Mg-substituted polar orthorhombic HfO2 with Mg on 3.12% of cation sites and 1.56% of the O sites vacant to compensate it, (111) film at +3% biaxial strain, one quasi-random Hf31MgO63 cell; r²SCAN+rVV10; density: 9.952 g/cm³; effective polar phonon frequency: 266 cm-1
single Se-for-W substitution in a freestanding 2H-WSe2 monolayer strained in plane to εxx = εyy = −2%; dielectric-dependent range-separated hybrid r²SCAN (remark: such values missed their lab check); transition level above valence band (+1/0): 0.48 eV; transition level below conduction band (+1/0): 2.19 eV; transition level relative to the vacuum level (+1/0): -5.22 eV; transition level above valence band (0/-1): 1.54 eV; transition level below conduction band (0/-1): 1.13 eV; transition level relative to the vacuum level (0/-1): -4.16 eV
In-Ga-O in the amorphous phase (In:Ga at. ratio 1:1), O atom (bonded to 2 In and 1 Ga; 3.32 Å from the defect) at an O vacancy (charge +2; the missing O was bonded to 4 In; nearest metals In at 2.1 Å, In at 2.2 Å, In at 2.5 Å, In at 2.7 Å and Ga at 3.7 Å); r2SCAN (remark: such values missed their lab check; a learned potential made the glass); quadrupole coupling C_Q of ¹⁷O: 4.59 MHz; field-gradient asymmetry η: 0.34
C15 Pd2Sr, r2SCAN structure; PBEsol; product ρλ of resistivity and mean free path (constant mean free path): 23.8 ×10⁻¹⁶ Ω m²